Simulation summary

At the HSE06 level, Ta3Nb2Au(101) surface [No. 123] (12.6-Å-thick slab) (remark: doubtful: it includes the strain energy of another functional's geometry) shows a specific surface energy of 2.5 J/m^2.
According to HSE06, the (10-10) surface of Co2Ga2Ge [P-3m1] (3.4 Å film) (remark: doubtful: it includes the strain energy of another functional's geometry) has a specific surface energy of 1.9 J/m^2.
At the HSE06 level, the (10-11) surface of BaMg2Ag2Ga2 [R-3m] (3.9 Å film) (remark: doubtful: it includes the strain energy of another functional's geometry) shows a specific surface energy of 0.8 J/m^2.
At the mBEEF level, Pt2Sn3(10-11) surface [No. 167] (11.1-Å-thick slab) (remark: doubtful: it includes the strain energy of another functional's geometry) shows a specific surface energy of 1.0 J/m^2.
According to MACE-MPA-0 (machine-learned potential), Pd2NiAu(110) surface [No. 123] (3.9-Å-thick slab) has a specific surface energy of 1.4 J/m^2.
According to HISS, GaAlNAs(100) surface [No. 31] (5.2-Å-thick slab) (remark: doubtful: it includes the strain energy of another functional's geometry) has a specific surface energy of 0.9 J/m^2.
At the SevenNet-0 (machine-learned potential) level, ordered MgSe0.5Te0.5(11-20) surface [No. 156] (8.8-Å-thick slab) shows a specific surface energy of 0.3 J/m^2.
According to vdW-DF-cx, Sc2O(100) surface [No. 141] (10.9-Å-thick slab) (remark: doubtful: it includes the strain energy of another functional's geometry) has a specific surface energy of 1.5 J/m^2.
According to TM, WPd3(100) surface [No. 139] (7.7-Å-thick slab) (remark: doubtful: it includes the strain energy of another functional's geometry) has a specific surface energy of 2.7 J/m^2.
At the PET-OMat-S (machine-learned potential) level, barium nickelate(11-20) surface [No. 186] (8.4-Å-thick slab) shows a specific surface energy of 0.9 J/m^2.
According to r2SCAN, the (100) surface of Zr4Ru [I4/m] (11.7 Å film) has a specific surface energy of 2.0 J/m^2.
According to r2SCAN, CuNbO3(010) surface [No. 2] (13.5-Å-thick slab) has a specific surface energy of 0.7 J/m^2.